Computed values

When a Ga atom (bonded to 5 O at 1.86 to 2.17 Å) in amorphous InGaZnO4 of low density (4.75 g/cm³) (defect-free, quenched sample 7) is calculated with HSE06 on r2SCAN geometries (remark: such values missed their lab check; a learned potential made the glass), the quadrupole interaction constant C_Q of the ⁷¹Ga nucleus is 14.4 MHz.